Simulation summary

- titanite-type CaAlTaO5, lithium atom occupying a calcium lattice site, under the most favorable growth conditions for the defect: r²SCAN with HSE06 band edges defect formation energy at mid-gap 0.95 eV
- Cu2CdSiS4 [Pmn21], N on S's site, site 2a at 0 0.71 0.34, in the growth that favours it most: r²SCAN with HSE06 band edges (remark: further charges may be stable) defect formation energy at mid-gap 2.06 eV
- smithsonite (zinc carbonate), vacancy on the zinc sublattice, under the most favorable growth conditions for the defect: r²SCAN with HSE06 band edges (remark: further charges may be stable) defect formation energy at mid-gap 0.64 eV
- monoclinic Mg2ZnS3 [Cc, monoclinic], lithium atom occupying a zinc lattice site, under the most favorable growth conditions for the defect: r²SCAN with HSE06 band edges (remark: further charges may be stable) defect formation energy at mid-gap 0.12 eV
- zinc rhodium oxide spinel, vacancy on the oxygen sublattice, under the most favorable growth conditions for the defect: r²SCAN with HSE06 band edges defect formation energy at mid-gap 1.65 eV
- GeSi2As3 [C2/m], Si vacancy, site 4i at 0.26 0 0.71, in the growth that favours it most: r²SCAN+rVV10 with HSE06 band edges (remark: further charges may be stable) defect formation energy at mid-gap 1.84 eV
- trigonal Ba3CdTa2O9 (barium cadmium tantalate) [P-3m1, trigonal], tantalum on the cadmium site, under the most favorable growth conditions for the defect: r²SCAN with HSE06 band edges (remark: further charges may be stable) defect formation energy at mid-gap -2.09 eV
- triclinic In4Sn3O12 [P1, triclinic], vacancy on the tin sublattice, Wyckoff site 1a, (x, y, z) = (0.26, 0.08, 0.54), atomic chemical potentials minimizing the defect formation energy: r²SCAN with HSE06 band edges (remark: further charges may be stable) defect formation energy at mid-gap 5.87 eV